optB86b-vdW predicts that the (110) Cr2FeAl surface (F-43m, No. 216) (film 4.0 angstroms in thickness) (remark: doubtful) has a near-Fermi-level density of states (DOS, window half-width ≈ 0.2 eV) of 0.949 states/eV per atom, a spin polarization P close to the Fermi level of -12.65 % and a largest atomic spin magnetic moment of 2.200 μ_B.
DFT (LDA) gives the (11-20) ZrPdAg surface (P63/mmc, No. 194) (film 9.4 angstroms in thickness) a near-Fermi-level density of states (DOS, window half-width ≈ 0.2 eV) of 0.883 states/eV per atom.
DFT-PBEsol gives the (11-20) CoPtNi3 surface (R3m, No. 160) (film 3.9 angstroms in thickness) a near-Fermi-level density of states (DOS, window half-width ≈ 0.2 eV) of 1.555 states/eV per atom, a spin polarization P close to the Fermi level of -71.41 % and a largest atomic spin magnetic moment of 1.983 μ_B.
DFT-PBEsol gives the (100) NbMoN surface (P4/nmm, No. 129) (film 9.2 angstroms in thickness) a near-Fermi-level density of states (DOS, window half-width ≈ 0.2 eV) of 0.575 states/eV per atom.
DFT-PBEsol predicts that the (100) NiAlNO surface (P4/nmm, No. 129) (film 5.3 angstroms in thickness) has a near-Fermi-level density of states (DOS, window half-width ≈ 0.2 eV) of 0.379 states/eV per atom, a spin polarization P close to the Fermi level of 18.56 % and a largest atomic spin magnetic moment of 0.381 μ_B.
vdW-DF gives the (100) IrPt surface (P4/nmm, No. 129) (film 6.8 angstroms in thickness) a near-Fermi-level density of states (DOS, window half-width ≈ 0.2 eV) of 1.536 states/eV per atom.
DFT-PBEsol predicts that the (010) ordered InAs0.5Sb0.5 surface (C2/m, No. 12) (film 10.1 angstroms in thickness) has a near-Fermi-level density of states (DOS, window half-width ≈ 0.2 eV) of 0.319 states/eV per atom.
HISS gives the (10-10) surface of Mg3Y3CuZn2 (P-62m) (12.8 Å film) a near-Fermi-level density of states (DOS, window half-width ≈ 0.2 eV) of 0.696 states/eV per atom.
DFT-PBEsol predicts that the (001) Zr2PtGe2 surface (C2/m, No. 12) (film 17.4 angstroms in thickness) has a near-Fermi-level density of states (DOS, window half-width ≈ 0.2 eV) of 0.666 states/eV per atom.
DFT-r2SCAN predicts that Ca4YSe5 (I4/mmm, No. 139) has a near-Fermi-level density of states (DOS, window half-width ≈ 0.2 eV) of 0.166 states/eV per atom.
DFT-HSE06 predicts that Sc4Ag2CuAl (R-3m, No. 166) has a near-Fermi-level density of states (DOS, window half-width ≈ 0.2 eV) of 0.550 states/eV per atom.
DFT (LDA) predicts that GeTiSe3 (R-3, No. 148) has a near-Fermi-level density of states (DOS, window half-width ≈ 0.2 eV) of 0.618 states/eV per atom and a largest atomic spin magnetic moment of 0.001 μ_B.